Simulation summary

| formula | symmetry | system | theory | remark | lowest stable charge [e] |
|---|---|---|---|---|---|
| 3R-MoS2 | R3m, #160 | substitutional Li on the Mo site (LiMo) | r2SCAN+rVV10 with HSE06 band edges | a charge may not be stable | -3 |
| ceria (CeO2) | Fm-3m | Zr on Ce's site | DD-RSH-CAM | - | 0.00 |
| Zn4SeS3 | P-43m | Gd on Zn's site, an ordered alloy | DD-RSH-CAM | a further charge may be stable; this method missed its lab check | -1 |
| rhombohedral perovskite LaAlO3 | - | substitutional Co on the Al site (CoAl) | HSE | this method missed its lab check | -2 |
| cubic BAs | F-43m, #216 | substitutional Au on the B site (AuB) | r2SCAN with HSE06 band edges | a charge may not be stable | -2 |
| sphalerite ZnTe | - | substitutional Er on the Zn site (ErZn) | r2SCAN+rVV10 with HSE06 band edges | this method missed its lab check | -1 |
| Ge4Se3S | P-1, #2 | substitutional Nb on the Ge site (NbGe), ordered alloy, Wyckoff position 2i with 1 S and 2 Se neighbors at an average distance of 2.53 Å | DD-RSH-CAM | - | -1 |
| Si2CN4 | Aea2, #41 | interstitial P atom (P_i) | DD-RSH-CAM | a lower state may be missing; a further charge may be stable; the carriers may be the host's own; a charge may not be stable; this method missed its lab check | -3 |
| GaAl3P4 | P-43m, #215 | interstitial Cr atom (Cr_i), chemically ordered alloy | r2SCAN with HSE06 band edges | a lower state may be missing | 0.00 |
| ZrO2 | P42/nmc, #137 | interstitial Fe atom (Fe_i) | DD-RSH-CAM | a lower state may be missing; a further charge may be stable; this method missed its lab check | -2 |
| Ga3AlP4 | P-43m | As on Al's site, an ordered alloy | r2SCAN with HSE06 band edges | a charge may not be stable | -1 |
| corundum-type Ga2O3 | - | substitutional Be on the Ga site (BeGa) | DD-RSH-CAM | this method missed its lab check | -1 |
| HfZrO4 | Cmmm, #65 | substitutional Pt on the Zr site (PtZr) | HSE | - | -4 |
| ordered inverse spinel Zn2SnO4 | P4122, #91 | substitutional Pt on the Sn site (PtSn) | r2SCAN with HSE06 band edges | - | 0.00 |
| rutile MgF2 | P42/mnm | Ir on Mg's site | r2SCAN with HSE06 band edges | a charge may not be stable | -3 |
| 2H-MoTe2 | - | substitutional Ag on the Mo site (AgMo) | r2SCAN+rVV10 with HSE06 band edges | a charge may not be stable; a further charge may be stable | -2 |
| InAlP2 | P-4m2 | F on P's site | DD-RSH-CAM | a charge may not be stable; a further charge may be stable | -2 |
| CaF2 | Fm-3m, #225 | interstitial Au atom (Au_i) | DD-RSH-CAM | a lower state may be missing; the guest may have taken a host atom's site; a further charge may be stable; this method missed its lab check | -1 |
| Si2ON2 | Cmc21, #36 | substitutional P on the Si site (PSi) | r2SCAN with HSE06 band edges | a further charge may be stable; this method missed its lab check | -3 |
| Mg3CdTe4 | P-43m, #215 | substitutional Bi on the Cd site (BiCd), chemically ordered alloy | DD-RSH-CAM | - | -1 |
| MgAl2O4 spinel | - | interstitial W atom (W_i) | r2SCAN with HSE06 band edges | a lower state may be missing | -2 |
| yttrium aluminum garnet (Y3Al5O12) | - | interstitial Au atom (Au_i) | DD-RSH-CAM | a lower state may be missing; a further charge may be stable; this method missed its lab check | -1 |
| MgZn3Se4 | P-43m | interstitial Ar, an ordered alloy | HSE | the carriers may be the host's own; a lower state may be missing; a further charge may be stable; this method missed its lab check | 0.00 |
| cubic La2O3 | Ia-3, #206 | substitutional Al on the La site (AlLa), substitutional on Wyckoff letter d (multiplicity 24), surrounded by 6 oxygen atoms averaging 2.45 Å away | r2SCAN with HSE06 band edges | a charge may not be stable; a further charge may be stable | -2 |
| FeSi-type RuSi | - | interstitial Au atom (Au_i) | DD-RSH-CAM | a lower state may be missing; this method missed its lab check | -1 |
| bixbyite dysprosium oxide | - | ruthenium substituting for dysprosium, 8a site, CN = 6 (O), d<sub>avg</sub> = 2.28 Å | HSE | a charge may not be stable | -3 |
| clausthalite (PbSe) | - | substitutional W on the Pb site (WPb) | DD-RSH-CAM | a further charge may be stable; this method missed its lab check | 0.00 |
| InAl3As4 | P-43m, #215 | interstitial Ti atom (Ti_i), chemically ordered alloy | HSE | a lower state may be missing; a further charge may be stable; this method missed its lab check | 0.00 |
| bromellite (BeO) | - | substitutional Er on the Be site (ErBe) | HSE | a charge may not be stable; this method missed its lab check | -5 |
| Ga7AlAs8 | F-43m, #216 | interstitial Ru atom (Ru_i), chemically ordered alloy | DD-RSH-CAM | a lower state may be missing; this method missed its lab check | 0.00 |
| ZrSiO4 | I41/amd, #141 | substitutional Re on the Zr site (ReZr) | r2SCAN with HSE06 band edges | a charge may not be stable; the carriers may be the host's own | -3 |